DFT results

A Zn atom (bonded to 4 O at 1.91 to 2.08 Å) in In-Zn-O in the amorphous phase (In:Zn at. ratio 1:5) (defect-free, quenched sample 5) was studied in r2SCAN with semicore states (remark: such values missed their lab check; a learned potential made the glass), where its zinc-67 quadrupolar coupling C_Q equals -17.3 MHz. Within LAK on r2SCAN geometries, a Zn atom (bonded to 4 O; 2.71 Å from the defect) at interstitial H (charge -1; as a hydroxyl; nearest metals Ga at 2.4 Å, In at 2.5 Å, Ga at 2.7 Å, Zn at 2.7 Å and In at 2.7 Å) in amorphous In-Ga-Zn oxide (In:Ga:Zn = 2:1:1) (remark: such values missed their lab check; a learned potential made the glass; metals trap two of the electrons, and in HSE06 such forms are almost never as stable as charge +1; includes a lasting rearrangement of the glass) is found to have a zinc-67 quadrupolar coupling C_Q of -30.2 MHz. A Zn atom (neighbours O at 1.94 and 1.95 Å; H at 1.75 Å; nearest metal Zn at 2.67 Å; 1.56 Å from the defect) at an O vacancy holding one H (charge -1; as H on metal; the missing O was bonded to 1 In and 2 Zn; nearest metals Zn at 1.6 Å, Zn at 1.8 Å, In at 1.8 Å, In at 2.8 Å and Zn at 2.8 Å) in amorphous In-Ga-Zn oxide (In:Ga:Zn = 1:1:4) was studied in HSE06 on r2SCAN geometries (remark: such values missed their lab check; a learned potential made the glass; metals trap two of the electrons, and in HSE06 such forms are almost never as stable as charge +1), where its zinc-67 quadrupolar coupling C_Q equals 24.6 MHz and its EFG asymmetry parameter η equals 0.41. Within HSE06 on r2SCAN geometries, a Zn atom (bonded to 4 O; 3.65 Å from the defect) at an O vacancy (charge +2; the missing O was bonded to 1 In, 1 Ga and 1 Zn; nearest metals Ga at 1.8 Å, Zn at 2.1 Å, In at 2.4 Å, Zn at 3.3 Å and In at 3.4 Å) in amorphous mixed oxide of indium, gallium and zinc in the atomic proportions 5:1:3 (remark: such values missed their lab check; a learned potential made the glass) is found to have a zinc-67 quadrupolar coupling C_Q of -32.0 MHz. Within LAK on r2SCAN geometries, a Zn atom (bonded to 4 O at 1.90 to 2.16 Å) in In-Zn-O in the amorphous phase (In:Zn at. ratio 1:2) (defect-free, quenched sample 6) (remark: such values missed their lab check; a learned potential made the glass) is found to have a zinc-67 quadrupolar coupling C_Q of -30.3 MHz. A Zn atom (bonded to 4 O at 1.94 to 2.06 Å) in In-Zn-O in the amorphous phase (In:Zn at. ratio 2:1) (defect-free, quenched sample 8) was studied in LAK on r2SCAN geometries (remark: such values missed their lab check; a learned potential made the glass; the sign means little, as η is near 1), where its zinc-67 quadrupolar coupling C_Q equals 16.6 MHz. Within LAK on r2SCAN geometries, a Zn atom (bonded to 4 O; 3.60 Å from the defect) at interstitial H (charge -1; as a hydroxyl; nearest metals Zn at 2.2 Å, Zn at 2.3 Å, Zn at 2.3 Å, Zn at 2.4 Å and Zn at 2.5 Å) in Ga-Zn-O in the amorphous phase (Ga:Zn at. ratio 1:5) (remark: such values missed their lab check; a learned potential made the glass; it may ionize in a larger cell; metals trap two of the electrons, and in HSE06 such forms are almost never as stable as charge +1) is found to have a zinc-67 quadrupolar coupling C_Q of -23.7 MHz. A Zn atom (bonded to 4 O; 3.39 Å from the defect) (the lower in coupling of 2 such) at an O vacancy holding one H (charge -1; as H on metal; the missing O was bonded to 1 Ga and 2 Zn; nearest metals Ga at 1.8 Å, Zn at 1.9 Å, Zn at 2.5 Å, Ga at 2.9 Å and Zn at 3.4 Å) in amorphous mixed oxide of indium, gallium and zinc in the atomic proportions 1:3:6 was studied in DFT-r2SCAN (remark: such values missed their lab check; a learned potential made the glass; it may ionize in a larger cell; metals trap two of the electrons, and in HSE06 such forms are almost never as stable as charge +1), where its zinc-67 quadrupolar coupling C_Q equals 13.3 MHz and its EFG asymmetry parameter η equals 0.37. A Zn atom (bonded to 4 O; 3.65 Å from the defect) at interstitial H (charge -1; as H on metal; nearest metals Zn at 1.6 Å, In at 1.9 Å, Zn at 2.7 Å, Zn at 3.0 Å and Zn at 3.1 Å) in amorphous In-Zn oxide (In:Zn = 1:3) was studied in LAK on r2SCAN geometries (remark: such values missed their lab check; a learned potential made the glass; usually not the lowest form at this charge), where its zinc-67 quadrupolar coupling C_Q equals -16.4 MHz. Within LAK on r2SCAN geometries, a Zn atom (bonded to 4 O; 3.57 Å from the defect) at an O vacancy holding two H (charge +2; as one H on metal and a hydroxyl; the missing O was bonded to 3 In; nearest metals In at 1.9 Å, In at 2.2 Å, In at 2.7 Å, In at 3.1 Å and In at 3.3 Å) in amorphous In-Zn oxide (In:Zn = 5:1) (remark: such values missed their lab check; a learned potential made the glass) is found to have a zinc-67 quadrupolar coupling C_Q of 21.5 MHz. A Zn atom (bonded to 4 O; 3.02 Å from the defect) at interstitial H (charge -1; as H on metal; nearest metals Ga at 1.6 Å, Ga at 2.3 Å, Ga at 2.8 Å, Ga at 2.9 Å and Zn at 3.0 Å) in amorphous Ga-Zn oxide (Ga:Zn = 5:1) was studied in LAK on r2SCAN geometries (remark: such values missed their lab check; a learned potential made the glass; usually not the lowest form at this charge; the sign means little, as η is near 1), where its zinc-67 quadrupolar coupling C_Q equals 11.5 MHz. A Zn atom (bonded to 4 O; 3.94 Å from the defect) at an O vacancy (charge +2; the missing O was bonded to 1 In and 3 Zn; nearest metals In at 1.9 Å, Zn at 2.2 Å, Zn at 2.6 Å, Zn at 3.0 Å and Zn at 3.3 Å) in In-Zn-O in the amorphous phase (In:Zn at. ratio 1:1) was studied in LAK on r2SCAN geometries (remark: such values missed their lab check; a learned potential made the glass; includes a lasting rearrangement of the glass; the sign means little, as η is near 1), where its zinc-67 quadrupolar coupling C_Q equals 18.2 MHz. A Zn atom (bonded to 3 O and 1 H; to 4 O without the defect; 1.73 Å from the defect) at an O vacancy holding one H (charge +1; as H on metal; the missing O was bonded to 1 Ga and 3 Zn; nearest metals Zn at 1.9 Å, Zn at 1.9 Å, Ga at 2.4 Å, Zn at 3.0 Å and Ga at 3.4 Å) in amorphous mixed oxide of indium, gallium and zinc in the atomic proportions 1:3:2 was studied in DFT-r2SCAN (remark: such values missed their lab check; a learned potential made the glass), where its zinc-67 quadrupolar coupling C_Q equals -11.9 MHz and its EFG asymmetry parameter η equals 0.89. A Zn atom (bonded to 3 O and 1 H; to 4 O without the defect; 1.71 Å from the defect) at an O vacancy holding one H (charge -1; as H on metal; the missing O was bonded to 1 In, 1 Ga and 2 Zn; nearest metals Ga at 1.5 Å, Zn at 1.9 Å, In at 2.0 Å, Zn at 2.7 Å and Zn at 2.8 Å) in amorphous mixed oxide of indium, gallium and zinc in the atomic proportions 5:1:6 was studied in HSE06 on r2SCAN geometries (remark: such values missed their lab check; a learned potential made the glass; it may ionize in a larger cell; metals trap two of the electrons, and in HSE06 such forms are almost never as stable as charge +1), where its zinc-67 quadrupolar coupling C_Q equals 40.6 MHz. A Zn atom (bonded to 5 O at 1.86 to 2.35 Å) in Ga-Zn-O in the amorphous phase (Ga:Zn at. ratio 1:1) (defect-free, quenched sample 8) was studied in LAK on r2SCAN geometries (remark: such values missed their lab check; a learned potential made the glass), where its zinc-67 quadrupolar coupling C_Q equals -32.3 MHz. A Zn atom (bonded to 4 O; 3.83 Å from the defect) at interstitial H (charge +1; as a hydroxyl; nearest metals Ga at 2.4 Å, Zn at 2.5 Å, Zn at 2.6 Å, Ga at 2.8 Å and Ga at 3.1 Å) in Ga-Zn-O in the amorphous phase (Ga:Zn at. ratio 2:1) was studied in LAK on r2SCAN geometries (remark: such values missed their lab check; a learned potential made the glass), where its zinc-67 quadrupolar coupling C_Q equals -14.8 MHz. A Zn atom (bonded to 4 O; 3.77 Å from the defect) at interstitial H (charge +1; as a hydroxyl; nearest metals Ga at 2.3 Å, Zn at 2.4 Å, Zn at 2.5 Å, Zn at 2.5 Å and Ga at 2.9 Å) in low-density a-InGaZnO₄ model with ρ = 5.53 g·cm⁻³ was studied in HSE06 on r2SCAN geometries (remark: such values missed their lab check; a learned potential made the glass; the sign means little, as η is near 1), where its zinc-67 quadrupolar coupling C_Q equals -29.6 MHz. Within LAK on r2SCAN geometries, a Zn atom (bonded to 4 O at 1.88 to 2.03 Å) in amorphous In-Ga-Zn oxide (In:Ga:Zn = 2:3:1) (defect-free, quenched sample 7) (remark: such values missed their lab check; a learned potential made the glass) is found to have a zinc-67 quadrupolar coupling C_Q of -21.4 MHz. Within HSE06 on r2SCAN geometries, a Zn atom (bonded to 4 O; 3.17 Å from the defect) at an O vacancy holding one H (charge -1; as H on metal; the missing O was bonded to 1 In and 3 Zn; nearest metals Zn at 2.0 Å, Zn at 2.2 Å, In at 2.2 Å, Zn at 2.4 Å and Zn at 3.2 Å) in amorphous mixed oxide of indium, gallium and zinc in the atomic proportions 2:1:3 (remark: such values missed their lab check; a learned potential made the glass; it may ionize in a larger cell; metals trap two of the electrons, and in HSE06 such forms are almost never as stable as charge +1) is found to have a zinc-67 quadrupolar coupling C_Q of 17.1 MHz. A Zn atom (bonded to 3 O; to 4 O without the defect; 2.01 Å from the defect) at an O vacancy (charge 0; the missing O was bonded to 2 In and 1 Zn; nearest metals In at 1.7 Å, In at 1.9 Å, Zn at 2.0 Å, Zn at 2.9 Å and Ga at 3.6 Å) in amorphous mixed oxide of indium, gallium and zinc in the atomic proportions 2:1:2 was studied in DFT-r2SCAN (remark: such values missed their lab check; a learned potential made the glass), where its zinc-67 quadrupolar coupling C_Q equals 25.5 MHz and its EFG asymmetry parameter η equals 0.17. Within DFT-r2SCAN, a Zn atom (bonded to 4 O and 1 H; to 4 O without the defect; 1.90 Å from the defect) at an O vacancy holding two H (charge +2; as one H on metal and a hydroxyl; the missing O was bonded to 2 Ga and 1 Zn; nearest metals Ga at 1.7 Å, Zn at 2.1 Å, Ga at 2.9 Å, Ga at 3.1 Å and Zn at 3.3 Å) in amorphous mixed oxide of indium, gallium and zinc in the atomic proportions 1:2:1 (remark: such values missed their lab check; a learned potential made the glass; includes a lasting rearrangement of the glass) is found to have a zinc-67 quadrupolar coupling C_Q of -23.0 MHz and an EFG asymmetry parameter η of 0.70. Within DFT-r2SCAN, a Zn atom (with a share of the trapped electrons; neighbours O at 1.97, 2.03 and 2.08 Å; nearest metal Zn at 2.42 Å; 1.64 Å from the defect) at an O vacancy with one H 2.4 Å away (charge -1; as H on metal; the missing O was bonded to 1 In, 1 Ga and 2 Zn; the metals nearest to the vacant site are Zn at 1.5 Å, Zn at 1.6 Å, In at 2.0 Å, Ga at 3.0 Å and Ga at 3.6 Å) in amorphous mixed oxide of indium, gallium and zinc in the atomic proportions 1:1:2 (remark: such values missed their lab check; a learned potential made the glass; it may ionize in a larger cell; metals trap two of the electrons, and in HSE06 such forms are almost never as stable as charge +1; includes a lasting rearrangement of the glass) is found to have a zinc-67 quadrupolar coupling C_Q of -11.5 MHz and an EFG asymmetry parameter η of 0.87. A Zn atom (bonded to 4 O; 3.42 Å from the defect) at interstitial H (charge -1; as a hydroxyl; nearest metals Zn at 2.4 Å, Zn at 2.5 Å, Ga at 2.6 Å, Zn at 2.7 Å and Ga at 3.2 Å) in amorphous Ga-Zn oxide (Ga:Zn = 1:2) was studied in DFT-r2SCAN (remark: such values missed their lab check; a learned potential made the glass; the structure isn't a minimum in HSE06; metals trap two of the electrons, and in HSE06 such forms are almost never as stable as charge +1; includes a lasting rearrangement of the glass), where its zinc-67 quadrupolar coupling C_Q equals 16.1 MHz and its EFG asymmetry parameter η equals 0.72.